First-principles data

cubic potassium tin sulfide (K4SnS4) in P-43m, cubic, (001) plane strained biaxially by -1.5%
functional: PBE
conduction-band effective mass: 0.42 m_e

tetragonal barium hafnium zirconium oxide (Ba3HfZr2O9) in P4/mmm, tetragonal
functional: PBEsol
conduction-band effective mass: 0.46 m_e

Sr3HfSnO7 in I4mm
functional: PBEsol
conduction-band effective mass: 0.43 m_e

trigonal indium gallium aluminum nitride (InGa3Al2N6) in P3m1, trigonal
functional: PBE
conduction-band effective mass: 0.20 m_e

KCrO2 in C2/m
functional: PBEsol+U
remark: doubtful
conduction-band effective mass: 1.08 m_e

HgZn4S5 in R3m
functional: PBE
conduction-band effective mass: 0.14 m_e

orthorhombic ordered In0.5Ga0.5Se in I222, orthorhombic
functional: r2SCAN
remark: doubtful: the gap is so narrow that the bands may be inverted
conduction-band effective mass: 0.42 m_e

monoclinic yttrium scandium aluminum nitride (YSc2Al3N6) in C2/m, monoclinic, (001) plane strained biaxially by +2%, remaining dimensions unchanged
functional: LDA
conduction-band effective mass: 0.36 m_e

In3GaTe2Se2 in P3m1, +2% uniaxial strain along [1-100]
functional: r2SCAN+D3(BJ)
conduction-band effective mass: 0.10 m_e

orthorhombic indium iodide (InI) in Cmcm, orthorhombic, uniaxially strained by -0.8% along [010]
functional: rev-vdW-DF2
conduction-band effective mass: 0.23 m_e

Bi3AlO6 in R3
functional: optB86b-vdW
conduction-band effective mass: 1.46 m_e

rhombohedral ordered MgSn0.5Ge0.5O3 in R3, rhombohedral
functional: PBE
conduction-band effective mass: 0.30 m_e